Computed values

MgSnN2 in P3m1 by PET-OMat-S (machine-learned potential) -> bulk modulus K 111 GPa
Rh3Al4 in Cm by DFT (PBE) -> V/N 15.2 Å^3/atom
BiSb3Se3Te3, two-dimensional crystal by DFT (r2SCAN) -> electron affinity (EA) 4.60 eV
CsRbSn2Cl6 in P4/mmm by DFT (PBE) -> electron effective mass 0.21 m_e
Sc2InGaO6 in P-3m1, -1.5% uniaxial strain along [0001] by DFT (PBE) (remark: without LO-TO splitting) -> ω_max(Γ) 629 cm⁻¹
W2MoO9 in Cmmm by DFT (PBE) (remark: doubtful: the gap is so narrow that the bands may be inverted) -> electron effective mass 0.23 m_e
CaH2O2, two-dimensional crystal, in-plane εxx = εyy = -1.5% by HSE06@PBE -> theoretical smallest direct gap 5.370 eV
MgCuO2 in P-6m2, +2% biaxial strain in the (0001) plane by PET-OMat-S (machine-learned potential) -> elastic strain energy 5.392 meV/atom, mean in-plane stress σ∥ (positive = tensile) 3.667 GPa
CaBe2CS in P3m1, (0001) plane strained biaxially by +2.4% by SevenNet-l3i5 (machine-learned potential) -> frequency of the lowest Γ-point optical mode (negative values denote imaginary frequencies) 160.5 cm⁻¹
FePt2Ni in Pmmm by DFT (PBEsol) -> electronic density of states near the Fermi level (within about 0.2 eV) 1.060 states/eV per atom, average vF 3.015 10⁵ m/s, spin polarisation in the vicinity of the Fermi level -49.15 %, maximum site-projected spin moment 3.106 μB
Sc2Se2Te, two-dimensional crystal by DFT (PBE) (remark: doubtful) -> valence band maximum below the vacuum level 5.39 eV
ordered Mg0.5Zn0.5Se in P3m1, ordering with P3m1 symmetry, 25% of pairs unlike by PBE+D3 (remark: doubtful: it includes the strain energy of another functional's geometry) -> formation energy per atom -0.93 eV/atom